Simulation summary

According to r²SCAN, Sr2Hf3O8 [C2/m, no. 12] has a low-frequency dielectric constant of 14.2.

At the r²SCAN level, tin selenide (SnSe) [I4/m, no. 87] shows a low-frequency dielectric constant of 14.3. Experimentally, SnSe (orthorhombic, distorted NaCl, Pnma) has a static permittivity of 45.